Simulation summary

Formula & Case & Theory & Remark & Result \\
\hline
TiN(111) contact to Si(111) with boron substituted for silicon at the interface & at a coverage of 1.95 × 10¹⁴ atoms cm⁻² & DFT-r2SCAN & a lone dopant may differ; an idealized interface; this method failed its lab check & energy relative to the main interface site (in place of Si, in the interior of Si) 1.97 eV; energy relative to the main interface site (in place of Si, in the sixth atomic layer of Si) 1.52 eV; energy relative to the main interface site (in place of Si, in the third atomic layer of Si) 0.79 eV; energy relative to the main interface site (in place of Si, in the second atomic layer of Si) 0.00 eV; energy relative to the main interface site (in place of Si, in the first atomic layer of Si) 0.31 eV \\
Ge substituting for Si at the SiO2/4H-SiC(0001) interface & at a coverage of 1.74 × 10¹⁴ atoms cm⁻² & DFT-r2SCAN & energies inside the oxide are probably several eV too high; an idealized interface; this method failed its lab check & energy relative to the main interface site (in place of Si, in the interior of 4H-SiC) 0.12 eV; energy relative to the main interface site (in place of Si, in the fifth atomic layer of 4H-SiC) 0.13 eV; energy relative to the main interface site (in place of Si, in the third atomic layer of 4H-SiC) 0.00 eV; energy relative to the main interface site (in place of Si, in the first atomic layer of 4H-SiC) 0.44 eV; energy relative to the main interface site (in place of Si, in the interior of SiO2) 2.61 eV \\
Ga in place of Si at the interface of CoSi2(001) on Si(001), sevenfold & 1.69×10¹⁴ per cm² & DFT-HSE06 & another sort of site lies lower; a nearly equal site gives another shift; the contact is strongly strained; an idealized interface; the same calculation in r2SCAN failed its lab check & energy relative to the main interface site (in place of Si, in the interior of Si) 0.71 eV; energy relative to the main interface site (in place of Si, in the third atomic layer of Si) 0.16 eV; energy relative to the main interface site (in place of Si, in the second atomic layer of Si) 0.00 eV; energy relative to the main interface site (as an interstitial, in the interface) -0.69 eV; energy relative to the main interface site (in place of Si, in the interior of CoSi2) 0.36 eV \\
P_Si at the TaSi2(10-10)/Si(001) interface & at a coverage of 1.12 × 10¹⁴ atoms cm⁻² & DFT-r2SCAN & the contact is strongly strained; an idealized interface; this method failed its lab check & energy relative to the main interface site (in place of Si, in the interior of Si) 0.95 eV; energy relative to the main interface site (in place of Si, in the sixth atomic layer of Si) 0.80 eV; energy relative to the main interface site (in place of Si, in the third atomic layer of Si) 0.53 eV; energy relative to the main interface site (in place of Si, in the second atomic layer of Si) 0.32 eV; energy relative to the main interface site (in place of Si, in the first atomic layer of Si) 0.34 eV; energy relative to the main interface site (in place of Si, in the first atomic layer of TaSi2) 0.00 eV \\
type-A CoSi2(111)/Si(111) interface with N substituted for Si & at a coverage of 1.95 × 10¹⁴ atoms cm⁻² & DFT-r2SCAN & another sort of site lies lower; the contact is strongly strained; an idealized interface; this method failed its lab check & energy relative to the main interface site (as an interstitial, in the interface) -0.96 eV; energy relative to the main interface site (in place of Si, in the interior of CoSi2) 2.15 eV; energy relative to the main interface site (as an interstitial, in the interior of CoSi2) 0.52 eV \\
interstitial O at the C49-TiSi2(131)/Si(111) interface & at a coverage of 1.3 × 10¹⁴ atoms cm⁻² & DFT-HSE06 & another sort of site lies lower; an idealized interface; the same calculation in r2SCAN failed its lab check & energy relative to the main interface site (as an interstitial, in the interior of Si) 0.70 eV; energy relative to the main interface site (as an interstitial, in the interface) 0.00 eV; energy relative to the main interface site (as an interstitial, in the interior of C49-TiSi2) 2.76 eV \\
N_Si at the TiSi(101)/Si(001) interface & at a coverage of 1.69 × 10¹⁴ atoms cm⁻² & DFT-r2SCAN & another sort of site lies lower; a lone dopant may differ; an idealized interface; this method failed its lab check & energy relative to the main interface site (in place of Si, in the interior of Si) 1.64 eV; energy relative to the main interface site (as an interstitial, in the interior of Si) 1.49 eV; energy relative to the main interface site (in place of Si, in the seventh atomic layer of Si) 1.58 eV; energy relative to the main interface site (in place of Si, in the third atomic layer of Si) 0.75 eV; energy relative to the main interface site (in place of Si, in the first atomic layer of Si) 0.38 eV; energy relative to the main interface site (as an interstitial, in the interface) -0.13 eV \\
Sn in place of Al or Ga at the interface of Al0.25Ga0.75N on GaN(0001) & 2.85×10¹⁴ per cm² & DFT-HSE06 & - & energy relative to the main interface site (in place of Ga, in the interior of GaN) -0.03 eV; energy relative to the main interface site (in place of Ga, in the third atomic layer of GaN) 0.00 eV; energy relative to the main interface site (in place of Ga, in the first atomic layer of GaN) 0.03 eV; energy relative to the main interface site (in place of Ga, in the interior of Al0.25Ga0.75N) 0.07 eV \\
N in place of Ge or Si at the interface of C49-TiSi2(010) on Si0.5Ge0.5(001) & 1.62×10¹⁴ per cm² & DFT-HSE06 & another sort of site lies lower; an idealized interface; the same calculation in r2SCAN failed its lab check & energy relative to the main interface site (in place of Ge, in the interior of Si0.5Ge0.5) 2.44 eV; energy relative to the main interface site (in place of Si, in the third atomic layer of Si0.5Ge0.5) 0.88 eV; energy relative to the main interface site (as an interstitial, in the interface) -0.72 eV; energy relative to the main interface site (in place of Si, in the first atomic layer of C49-TiSi2) 0.00 eV; energy relative to the main interface site (in place of Si, in the interior of C49-TiSi2) 2.35 eV \\
Al in place of Si at the interface of GaP on Si(001) & 1.69×10¹⁴ per cm² & DFT-r2SCAN & - & energy relative to the main interface site (in place of Si, in the interior of Si) 1.04 eV; energy relative to the main interface site (in place of Si, in the seventh atomic layer of Si) 1.05 eV; energy relative to the main interface site (in place of Si, in the third atomic layer of Si) 0.98 eV; energy relative to the main interface site (in place of Si, in the first atomic layer of Si) 0.00 eV \\
selenium substituted for germanium or silicon at the interface of Ge grown on Si(111) & at a coverage of 1.95 × 10¹⁴ atoms cm⁻² & DFT-r2SCAN & - & energy relative to the main interface site (in place of Si, in the interior of Si) -0.02 eV; energy relative to the main interface site (in place of Si, in the sixth atomic layer of Si) -0.02 eV; energy relative to the main interface site (in place of Si, in the third atomic layer of Si) 0.00 eV; energy relative to the main interface site (in place of Si, in the second atomic layer of Si) 0.03 eV; energy relative to the main interface site (in place of Si, in the first atomic layer of Si) 0.07 eV; energy relative to the main interface site (in place of Ge, in the first atomic layer of Ge) 0.09 eV \\
Sb occupying the Si site at the SiO2/Si(111) boundary, graded model & at a coverage of 1.95 × 10¹⁴ atoms cm⁻² & DFT-r2SCAN & a nearly equal site gives another shift; energies inside the oxide are probably several eV too high; an idealized interface; this method failed its lab check & energy relative to the main interface site (in place of Si, in the interior of Si) -0.09 eV; energy relative to the main interface site (in place of Si, in the sixth atomic layer of Si) -0.04 eV; energy relative to the main interface site (in place of Si, in the third atomic layer of Si) 0.00 eV; energy relative to the main interface site (in place of Si, in the second atomic layer of Si) 0.10 eV; energy relative to the main interface site (in place of Si, in the first atomic layer of Si) 1.09 eV; energy relative to the main interface site (in place of Si, in the interior of SiO2) 5.04 eV \\